ωB97M-V//ωB97X-D3(BJ) predicts that gaseous TaCl3(OH) (name: trichloro(hydroxo)tantalum) (remark: spin-contaminated) has a Ta 5d share of the extra electron's orbital in the relaxed anion of 71 %, a Ta 6s share of the extra electron's orbital in the relaxed anion of 26 % and a root-mean-square radius of the extra electron's orbital in the relaxed anion of 1.6 Å.